Calculated properties

| Crystal | Space group | Case | Theory | Remark | γ_surf [J m⁻²] |
|---|---|---|---|---|---|
| CoPdNi2 | P3m1 | (11-20) surface, 6.4 Å film | PBEsol | - | 2.26 |
| AgPt5 | P4/mmm | (110) surface plane, 7.8 Å film | r2SCAN | - | 1.89 |
| CHf2NZr2 | Cmmm | (100) surface plane, 11.3 Å film | HSE06 | doubtful: it includes the strain energy of another functional's geometry | 2.22 |
| Ba2Ca4Sr3 | C2/m | (100) surface plane, 8.3 Å film | vdW-DF3-opt1 | doubtful: it includes the strain energy of another functional's geometry | 0.50 |
| AgCdInS3 | Cm | (010) surface plane, 4.1 Å film | LDA | doubtful: it includes the strain energy of another functional's geometry | 0.49 |
| AgBiCl6Cs2 | I4/m | (100) surface plane, 7.5 Å film | PET-OMAD-S (machine-learned potential) | - | 0.20 |
| LaRh2Si2N | I4/mmm | (100) surface, 4.0 Å film | r²SCAN+SOC | doubtful: it includes the strain energy of another functional's geometry | 1.71 |
| ordered InP0.75Sb0.25 | R3m | (11-20) surface plane, 8.5 Å film | SCAN+rVV10 | doubtful: it includes the strain energy of another functional's geometry | 0.63 |
| CdN2Si | Pna21 | (010) surface plane, 6.7 Å film | r²SCAN+SOC | doubtful: it includes the strain energy of another functional's geometry | 1.89 |
| Cu2O8Ru3 | C2/m | (100) surface plane, 9.4 Å film | r²SCAN+rVV10 | - | 0.62 |
| Cu5Rh | C2/m | (010) surface plane, 3.6 Å film | r²SCAN+SOC | doubtful: it includes the strain energy of another functional's geometry | 1.88 |
| Ir3Co | I4/mmm | (100) surface, 3.7 Å film | PBEsol | - | 3.21 |
| GaPSbSr2 | P21/m | (010) surface plane, 6.6 Å film | r²SCAN+SOC | doubtful: it includes the strain energy of another functional's geometry | 0.60 |
| Bi2Se3 | R-3c | (0001) surface, 9.7 Å film | LDA | doubtful: it includes the strain energy of another functional's geometry | 0.42 |
| BaGaLiP2 | C2/m | (100) surface plane, 10.8 Å film | PET-OMat-S (machine-learned potential) | - | 0.76 |
| GaPt2SbZr2 | I-42d | (110) surface plane, 8.8 Å film | HSEsol | doubtful: it includes the strain energy of another functional's geometry | 2.00 |